First-principles data

With r²SCAN, we obtain for orthorhombic lanthanum yttrium oxide a mean sound velocity (Debye average) of 3.67 km/s, a max. P-wave velocity V$_{P}$ over all directions of 6.56 km/s, a min. single-crystal sound speed (all directions) of 3.02 km/s, a polycrystalline acoustic impedance of 37.2 MRayl and a Cahill minimum thermal conductivity κ$_{min}$ at 300 K of 1.00 W/mK.
Calculations on LiBC in P63/mmc with r²SCAN yield a mean sound velocity (Debye average) of 7.89 km/s, a max. P-wave velocity V$_{P}$ over all directions of 17.58 km/s, a min. single-crystal sound speed (all directions) of 5.11 km/s, a polycrystalline acoustic impedance of 27.4 MRayl and a Cahill minimum thermal conductivity κ$_{min}$ at 300 K of 1.89 W/mK.
Calculations on Ac$_{4}$Ni$_{3}$Pt$_{2}$Hf$_{5}$Ge$_{4}$As$_{2}$F$_{10}$ in R3m with r²SCAN yield a mean sound velocity (Debye average) of 2.67 km/s, a max. P-wave velocity V$_{P}$ over all directions of 4.78 km/s, a min. single-crystal sound speed (all directions) of 2.10 km/s, a polycrystalline acoustic impedance of 43.8 MRayl and a Cahill minimum thermal conductivity κ$_{min}$ at 300 K of 0.72 W/mK.
With r²SCAN, we obtain for Al2WO6 in P-31m a mean sound velocity (Debye average) of 5.85 km/s, a max. P-wave velocity V$_{P}$ over all directions of 9.48 km/s, a min. single-crystal sound speed (all directions) of 4.74 km/s, a polycrystalline acoustic impedance of 58.8 MRayl and a Cahill minimum thermal conductivity κ$_{min}$ at 300 K of 1.66 W/mK.
Calculations on Sr$_{2}$CaH$_{6}$ in Pnma with r²SCAN yield a mean sound velocity (Debye average) of 3.40 km/s, a max. P-wave velocity V$_{P}$ over all directions of 5.38 km/s, a min. single-crystal sound speed (all directions) of 2.79 km/s, a polycrystalline acoustic impedance of 15.3 MRayl and a Cahill minimum thermal conductivity κ$_{min}$ at 300 K of 0.98 W/mK.